Calculations on the (110) surface of CePd2Al2 [P4/nmm] with r2SCAN meta-GGA yield an E_surf of 1.43 J/m². Calculations on a Mn₃Co(1 3 1) slab [Cmcm] with r2SCAN meta-GGA yield an E_surf of 2.20 J/m². With r2SCAN meta-GGA, we obtain for the (110) surface of Fe5Co3 [Im-3m] an E_surf of 2.71 J/m². With r2SCAN meta-GGA, we obtain for a Ti₆Ga₂N(1 1 2) slab [P4/mmm] an E_surf of 2.00 J/m². With r2SCAN meta-GGA, we obtain for the (0001) surface of TiAuAl [P63/mmc] an E_surf of 1.47 J/m². Calculations on the (102) surface of Hg3BeS4 [I-42m] with r2SCAN meta-GGA yield an E_surf of 0.29 J/m². With r2SCAN meta-GGA, we obtain for a Ba₃Lu₂O₆(1 0 2) slab [I4/mmm] an E_surf of 0.81 J/m². Calculations on a KAg₉Al₂(1 0 1) slab [I4₁/amd] with r2SCAN meta-GGA yield an E_surf of 0.78 J/m². With r2SCAN meta-GGA, we obtain for a Ti₄Ni₄Ge₇(1 0 0) slab [I4/mmm] (no spin) an E_surf of 1.48 J/m². Calculations on the (103) surface of TbMn2Ge2 [I4/mmm] with r2SCAN meta-GGA yield an E_surf of 1.04 J/m². Calculations on a LaCo₂GeN(1 1 1) slab [Cmcm] with r2SCAN meta-GGA yield an E_surf of 1.43 J/m². Calculations on a NaBaAs(10-10) slab [P-62m] with r2SCAN meta-GGA yield an E_surf of 0.63 J/m². With r2SCAN meta-GGA, we obtain for a Ba₃Ti₃O₆(BO₃)₂(10-10) slab [P-62m] an E_surf of 1.00 J/m². Calculations on a Ca₂PH(10-14) slab [R-3m] with r2SCAN meta-GGA yield an E_surf of 0.49 J/m². Calculations on a CrN₂(11-23) slab [P6₃/mmc] (no spin) with r2SCAN meta-GGA yield an E_surf of 2.92 J/m². Calculations on a cubic Laves phase HfW₂(1 1 1) slab with r2SCAN meta-GGA yield an E_surf of 3.46 J/m². With r2SCAN meta-GGA, we obtain for the (0001) surface of WFe2 [P63/mmc] an E_surf of 2.96 J/m². With r2SCAN+rVV10, we obtain for the (001) surface of TlBiP2S6 [P21] an E_surf of 0.28 J/m². With r2SCAN meta-GGA, we obtain for a BaGa₄Se₇(0 0 1) slab [Pc] (remark: may be polar) an E_surf of 0.42 J/m². With r2SCAN meta-GGA, we obtain for a Cd₂Si₂AsP₃(1 0 1) slab [C2] an E_surf of 0.78 J/m². With r2SCAN+rVV10, we obtain for an YSb₃Se₆(1 0 0) slab [P2₁/m] an E_surf of 0.27 J/m². Calculations on a Fe₃Rh(1 0 2) slab [P4/mmm] with r2SCAN meta-GGA yield an E_surf of 2.44 J/m². Calculations on a Ba₅V₅O₁₄(01-12) slab [P-3m1] with r2SCAN meta-GGA (remark: may be polar) yield an E_surf of 0.95 J/m². Calculations on a LiScO₂(1 0 0) slab [I4₁/amd] with r2SCAN meta-GGA yield an E_surf of 1.05 J/m². With r2SCAN+rVV10, we obtain for an orthorhombic GeS(0 0 1) slab an E_surf of 0.36 J/m². Calculations on a Ni₃PtSi₄(2 1 0) slab [P2₁/m] (no spin) with r2SCAN meta-GGA yield an E_surf of 1.74 J/m². Calculations on a Ti₁₅VO₂₄(1 1 -1) slab [P1] with r2SCAN meta-GGA yield an E_surf of 1.28 J/m². With r2SCAN meta-GGA, we obtain for a Mo₄N₃(0001) slab [P6₃/mmc] an E_surf of 2.00 J/m². Calculations on a chalcopyrite ZnGeP₂(1 0 2) slab with r2SCAN meta-GGA yield an E_surf of 0.93 J/m². Calculations on a C₁₂H₇O₃F(1 -1 2) slab [P-1] with r2SCAN+rVV10 yield an E_surf of 0.20 J/m². Calculations on the (001) surface of Zr3ZnN [Cmcm] with r2SCAN meta-GGA yield an E_surf of 1.98 J/m². With r2SCAN meta-GGA, we obtain for an ordered FeGa₀.₂₅Al₀.₇₅(0 1 0) slab [Pmmm] an E_surf of 1.81 J/m².